crystal  case  method  remark  log₁₀ of the uptake-rate ratio of TiN(100) to SiO2 at 150 °C
clean TiN(100) versus amorphous SiO2 with a surface OH density of 4.1 per nm²  initial uptake of tricarbonyl(trimethylenemethane)ruthenium after the inhibitor pyridine (100 Pa; a layer with a one-molecule gap in each cell wherever it stays), precursor at 10 Pa  transition-state theory on r2SCAN+rVV10 (no better than guessing on published processes)  this method missed its lab check on sticking probabilities; first steps on ideal surfaces, not a film's selectivity; one patch of a glass that a learned potential made; the reference surface relaxed to a lower form; the slab has a lower form; this approach missed its lab check on selectivity; uptake on TiN(100) may be too low  -15.7